SrBe₃O₄(101̄0) surface (#190) | the study of adsorption in HSE06 (starting from r2SCAN's structures) | energy of adsorption of NH₃ from the Heyd–Scuseria–Ernzerhof (HSE06) functional: -0.82 eV
cubic perovskite LAO(110) surface | the study of adsorption in HSE06 (starting from r2SCAN's structures) | energy of adsorption of NH₃ from the Heyd–Scuseria–Ernzerhof (HSE06) functional: -0.98 eV